Simulation summary

When SrCa2LaAg4 (R-3m) is calculated with r²SCAN, the energy of formation is -0.3 eV per atom.
When the potassium beryllium fluoride K4BeF6 (Cc, No. 9) is calculated with r²SCAN, the energy of formation is -3.1 eV per atom.
When NbFe3 intermetallic (R-3m, No. 166) is calculated with r²SCAN, the energy of formation is 0.1 eV per atom.
We ran r²SCAN on Ti4Ru5Ga intermetallic (P4/mmm, No. 123) and found that its energy of formation is -0.8 eV per atom.
We ran r²SCAN on La3AgZn (Cmcm) and found that its energy of formation is -0.2 eV per atom.
We ran r2SCAN+rVV10 on BiOS (I4/mmm, No. 139) and found that its energy of formation is -0.9 eV per atom.
When the rubidium cerium fluoride Rb3CeF6 (P21/c, No. 14) is calculated with r2SCAN+U, the energy of formation is -3.5 eV per atom.
When CaSnS3 (P21/c) is calculated with r2SCAN+rVV10, the energy of formation is -1.2 eV per atom.
We ran r²SCAN on the strontium tin germanide SrSn2Ge2 (P-3m1, No. 164) and found that its energy of formation is -0.3 eV per atom.
When Ca2Ag4Al5 intermetallic (Fmmm, No. 69) is calculated with r²SCAN, the energy of formation is -0.2 eV per atom.
When the potassium manganese tin oxide K2MnSn3O8 (R3m, No. 160) is calculated with r2SCAN+U, the energy of formation is -1.9 eV per atom.
When HgKSbS3 (C2/c, No. 15) is calculated with r2SCAN+rVV10, the energy of formation is -0.7 eV per atom.